Calculated properties

r2SCAN predicts that Y2Ga (I4/mcm) has a wavelength (dip in reflectance) of 410 nm and a reflectance (dip in reflectance) of 32 %. r2SCAN predicts that tetragonal intermetallic Fe₅Co₃ (I4/mmm) has a wavelength (dip in reflectance) of 410 nm and a reflectance (dip in reflectance) of 51 %. r2SCAN predicts that tetragonal intermetallic NbRh₆Sn (P4/mmm) has a wavelength (dip in reflectance) of 650 nm and a reflectance (dip in reflectance) of 61 %. r2SCAN predicts that MgTi (P4/nmm) has a wavelength (dip in reflectance) of 480 nm and a reflectance (dip in reflectance) of 62 %. r2SCAN gives LiLa2Ir4Ge3 (P-4m2) a wavelength (dip in reflectance) of 670 nm and a reflectance (dip in reflectance) of 46 %. r2SCAN gives tetragonal intermetallic TiV₂Co₉ (P4/mmm) a wavelength (dip in reflectance) of 480 nm and a reflectance (dip in reflectance) of 62 %. r2SCAN predicts that Hf4SiC2 (Cmcm) has a wavelength (dip in reflectance) of 570 nm and a reflectance (dip in reflectance) of 41 %. r2SCAN gives tetragonal intermetallic Sc₄Co₃Au (P4/mmm) a wavelength (dip in reflectance) of 570 nm and a reflectance (dip in reflectance) of 41 %.